rev-vdW-DF2 run on Q³ α-cristobalite SiO₂(101) surface (4.9 SiOH nm⁻²), band of the bend of OH bonded to Si (the lower in wavenumber of 2 such; one mode per cell) at the reacting site after the step Hf-O-H* + InMe3 → Hf-O-InMe2* + CH4 (earlier: HfCl4 binds at O-H and loses Cl as HCl, then H2O replaces the grafted group's Cl with OH, releasing HCl (three times)), slab model with a cell area of 1.6 nm² (remark: such values missed their lab check in r2SCAN+rVV10; the product may have lower forms) finished: harmonic vibrational frequency = 1019 cm-1
HSE06 run on C_Si defect near the polar-face SiO₂/4H-SiC interface, interface 1, 4H-SiC (0001) (Si face)/amorphous SiO₂, d = 2.1 Å into the SiO₂, site bonded to 4 O atoms (remark: one site in one model; shallow levels aren't counted; includes a wider rearrangement of the stack) finished: stable charge state across the 4H-SiC band gap = 0.00 e
r2SCAN ΔSCF on r2SCAN+rVV10 geometries run on Ru(0001), with a quarter layer of O in hcp hollows (2×2), C atom (in C4H11NSi; bonded to 3 H and C; 1.7 Å above the adsorbate-free surface's top heavy atom) of reacted SiH3(NEt2) (split into C4H11NSi (on O and Ru) and 2 × H (on Ru)), coverage 0.99 per nm² (remark: its lab check passed, but had no case like this; other products may be lower) finished: C 1s core-level binding energy (CLBE, Fermi-level reference, aligned to one measured peak) = 284.50 eV
r2SCAN run on amorphous In-Zn oxide (In:Zn = 1:2), In atom (neighbours O at 2.02, 2.06, 2.11, 2.25 and 2.27 Å; nearest metal Zn at 3.14 Å; 2.31 Å from the defect) at an O vacancy (charge +2; the missing O was bonded to 2 In and 2 Zn; nearest metals Zn at 1.7 Å, In at 2.2 Å, In at 2.3 Å, Zn at 2.9 Å and Zn at 3.2 Å) (remark: not checked against measurements; a learned potential made the glass; without the cell's charged background, about 0.2 eV higher per unit of positive charge; with the core hole its sign may differ) finished: In 1s binding energy shift in the initial-state approximation, relative to the In mean in the pristine film = -0.06 eV, initial-state In 1s core-level shift (CLS) from the same atom's binding energy in the pristine structure = 0.29 eV
r2SCAN+rVV10//rev-vdW-DF2 run on H₂O(ads) → OH(ads) + H(ads) on Mo(321) at a N(CH₃)₂ precoverage of 3.6 nm⁻², periodic surface cell of 1.11 square nanometres (remark: the same calculation in rev-vdW-DF2 missed its lab check on clean surfaces' barriers) finished: forward activation barrier from the adsorbed reactant = 0.32 eV, activation barrier for the back reaction starting from separately adsorbed products = 2.41 eV, transition-state destabilisation relative to the clean surface, both energies referenced to the gas (positive = less stable) = 0.28 eV
HSE06 on r2SCAN geometries run on amorphous In-Ga mixed oxide with a molar In-to-Ga ratio of 2:1, O atom (bonded to 2 In and 1 Ga at 1.93 to 2.16 Å), defect-free quenched configuration #5 (remark: such values missed their lab check; a learned potential made the glass) finished: ¹⁷O NMR quadrupolar coupling parameter C_Q = 4.62 MHz
r2SCAN run on bixbyite indium oxide (No. 206), point defect Fᵢ, charge -1, C3 symmetry, atom: the defect's F, with 4 In and 6 O as neighbours finished: on-site force constant along the stiffest axis (all other atoms fixed) = 11.7 eV/Å², middle eigenvalue of the on-site force-constant matrix with all other atoms held fixed = 11.6 eV/Å², on-site IFC (softest axis, other atoms fixed) = 5.03 eV/Å²
PBE0-D3(BJ)/SMD//B3LYP-D4 run on aqueous TaO(OH)₂-OTaO(OH)₂ + F⁻ reaction (Ta–O cleavage, Ta₂O₅ cluster model), no extra explicit H2O, [etchant] = 1 M, pathway where the new group coordinates to the metal first (remark: this method missed its lab check; the metal has fewer neighbors than in many solids, so may react far more easily than its film; the metal may hold too few waters; with so few waters the barrier may be far off; ωB97M-V's barriers on metals are below measured ones; forms with a further bridge, which can be much lower, were left out) finished: largest free energy barrier at 25 °C measured from the reactants or any preceding minimum = 72.6 kJ mol⁻¹, per-bond log10 TST rate (rate in s⁻¹) for 1 M etchant at T = 25 °C = 0.1